Calculated properties

According to r2SCAN+rVV10, a free-standing (111) film of 5 cation layers cut from monoclinic (P21/c) ZrO2 (with 6 H2O taken up on each face per 49 Å² cell) (remark: not checked against measurements) has a surface stress component parallel to the 7.33 Å lattice vector (positive = tensile) of -0.04 N/m, a surface stress perpendicular to the 7.33 Å cell edge (tensile positive) of -1.48 N/m and a shear surface stress along the 7.33 Å cell edge (absolute value) of 1.10 N/m.